Calculated properties

Crystal; Symmetry; Case; Functional; Remark; Result
Pd5CdSe; P4/mmm; on the lattice of Pd5InSe; PBEsol; -; electrical resistivity at 300 K 21.9 μΩ-cm
orthorhombic CuTi; No. 51; -; PBEsol; without LO-TO splitting; highest phonon wavenumber at q = 0 (without LO–TO splitting) 276 cm^-1